Simulation summary

Fe3Co in R-3m | r²SCAN | ρλ product along the least favorable axis: 11.3 ×10⁻¹⁶ Ω m² | spin polarisation of the current: 68 %
Sr2Ir3Ge5 in Ibam | r²SCAN | Im ε_inter at ħω = 0.5 eV: 64 | Im ε_inter at ħω = 0.75 eV: 36 | Im ε_inter at ħω = 1 eV: 24 | Im ε_inter at ħω = 1.25 eV: 20 | Im ε_inter at ħω = 1.5 eV: 22 | Im ε_inter at ħω = 2 eV: 15
Au2MnIn in Fm-3m, Mössbauer signal from 197Au nuclei | r²SCAN | quadrupole splitting (QS) at the Au site: 0.00 mm/s
TmSc3(BO3)4 in P-1 | r²SCAN | electron effective mass m*: 1.90 m₀